Simulation summary

HSE06+D3 run on C6H14N4O6 (P2_1/c), +3% isotropic strain within the (100) plane finished: calculated direct gap Eg,dir = 4.785 eV, hole effective mass (harmonic mean over directions) = 6.111 m_e, total energy per atom referenced to zero strain = 0.861 meV/atom, mean in-plane normal stress in the tension-positive convention = 0.573 GPa
DFT-LDA run on C3H6S (P21/c), at 1.5 GPa finished: calculated direct gap Eg,dir = 1.621 eV